Simulation summary

SrPdP [P213], (001) surface, 6.4 Å film | PET-OMat-S (machine-learned potential) | surface energy: 0.83 J/m²
IrPtGe4, thin film exposing the (110) face, ≈8 Å thick, Ir → Pd substitution at the outermost Ir sites | HSEsol | E_vac − E_F: 4.91 eV
Y2RhAl4Ge2 [I4/mmm, #139] | r²SCAN+rVV10 | DOS within ~0.2 eV of E_F: 0.242 states/eV per atom
LaTa2Ir2 [I4/mmm], neutral La-on-Ta antisite, 25-atom cell | TM | DOS within ~0.4 eV of E_F: 0.599 states/eV per atom
Mg4Pd2GaAl [P-6m2], (11-20) surface, 6.6 Å film | PBEsol | surface energy: 1.16 J/m²
CaTiNbIr2 [I-4m2, #119], barium replacing calcium, 1/5 substitution | r2SCAN | DOS within ~0.4 eV of E_F: 0.632 states/eV per atom
BeZnSe2 [Pmc21], (010) surface, 6.6 Å film | TASK | ionization potential: 6.00 eV
Mo5RuAgAl [Pmm2, #25], neutral silver vacancy, 32 atoms per supercell, pure elements as reference | PBEsol | formation enthalpy: 1.38 eV
SrAuCuSi2 [I-4m2, #119] | PET-OMAD-S (machine-learned potential) | mean atomic volume: 18.1 Å³ per atom
Sc3Zn7Ga2 [C2/m] | MACE-MPA-0 (machine-learned potential) | min. optical phonon freq. at Γ (imag. as negative): 54.08 cm-1
Y4Ir2Pd [R-3m, #166] | r2SCAN | mean atomic volume: 22.8 Å³ per atom
NiAs-type VS [P63/mmc] | vdW-DF2 | DOS within ~0.4 eV of E_F: 1.057 states/eV per atom
BeCdSe2 [I-42d, #122], neutral cadmium vacancy, 32 atoms per supercell, pure elements as reference | PBEsol (remark: doubtful) | formation enthalpy: 3.18 eV
ZnS (zinc sulfide) [Cm, #8], selenium replacing zinc (site 2 of 5), 1/15 substitution | MS0 | calculated largest gap near E_F: 1.769 eV | calculated ε(lowest unoccupied) − ε(highest occupied): 1.769 eV; vs observed: undoped ZnS (cubic, F-43m): band gap 3.68 eV (298 K)
Nb2Si3C5 [P3m1, #156] | PET-OMAD-S (machine-learned potential) | formation energy: 0.05 eV per atom
PbHg3Se4 [Pmn2_1, #31] | vdW-DF2 | electron band mass: 0.94 m₀
Ba2Ag [P-3m1, #164], (10-10) facet, 12.3 Å slab | r2SCAN | surface energy: 0.41 J/m²
V3Ga2 [P4/mbm, #127], (100) facet, 13.0 Å slab | r²SCAN+SOC (remark: doubtful: it includes the strain energy of another functional's geometry) | surface energy: 2.59 J/m²
LiTaCoGa [F-43m, #216], (110) facet, 6.2 Å slab | PBEsol | surface energy: 2.28 J/m²
InGa2AlSb4 [I-4, #82] | HSE06 | calculated largest gap near E_F: 0.956 eV | calculated ε(lowest unoccupied) − ε(highest occupied): 0.956 eV
BaCuAgO2 [C2/c, #15] | MACE-MPA-0 (machine-learned potential) | formation energy: -1.34 eV per atom
Au4In7Bi [P-43m, #215], cadmium replacing indium (site 1 of 3), 1/14 substitution | vdW-DF2 (remark: doubtful: it includes the strain energy of another functional's geometry) | substitution energy: -0.16 eV
Nb2Co3Sn, thin film exposing the (10-10) face, roughly 9 angstroms thick, using the ordered phase's crystallographic axes, outermost cobalt atoms replaced by nickel | HSE03+SOC | calculated bandgap: 0.00 eV
Al3InNPAs2 [Pmm2, #25] | HSE06 (remark: doubtful: it includes the strain energy of another functional's geometry) | formation energy: -0.54 eV per atom
In2Te5 (diindium pentatelluride) [C2/m, #12] | HSE06+D3 | calculated minimum direct band gap: 1.746 eV
Ba2Sr2P2O [I4/mmm], (100) surface, 9.6 Å film | SG4 (remark: doubtful: it includes the strain energy of another functional's geometry) | surface energy: 0.64 J/m²
CuAl4 [I4/mmm, #139], germanium replacing aluminum (next to 8 Al and 4 Cu), x_Ge = 12.5% | r2SCAN | unit cell dimension a: 2.799 Å | length of lattice vector c: 19.16 Å | mean distance between the dopant and its 12 nearest neighbours: 2.781 Å | relative change in mean atomic volume: 1.544 %
Cd2HgZnS4 [P1], neutral F interstitial, 32-atom cell, from the pure elements | SevenNet-0 (machine-learned potential) | formation enthalpy: -1.89 eV
Ti2IrO5 [C2/m, #12] | PBEsol | DOS within ~0.4 eV of E_F: 0.316 states/eV per atom | electron spin polarization in an energy window around E_F: 2.69 % | maximum local spin moment: 0.135 μ_B
Rb2KOCl [Cmcm, #63] | PET-OMAD-S (machine-learned potential) | mean atomic volume: 28.5 Å³ per atom
BaTeSe2 [C2/c, #15], (001) facet, 10.8 Å slab | PBEsol | surface energy: 0.28 J/m²
CaSn2Bi2 [P21/m] | PBEsol | density ρ: 8.099 g cm⁻³ | mean nearest-neighbour distance: 3.273 Å | Bi–neighbour distance averaged over the 12 closest atoms: 3.495 Å